Computed values

α-cristobalite SiO2(101) with 4.9 single silanols per nm², band of the scissor of CH2 bonded to C and Ru (mixed with the C-C stretch of CH2 bonded to C and Ru; antisymmetric deformation of CH3 bonded to C; 2 modes per cell) at the reacting site after the step O-H* + Ru(EtCp)(dmpd) → O-Ru(dmpd)* + EtCpH (dmpd = 2,4-dimethylpentadienyl), 1.6 nm² cell by r2SCAN+rVV10 (remark: not checked against measurements; the product may have lower forms) → infrared intensity (per cell, field normal to the surface) 0.6 km/mol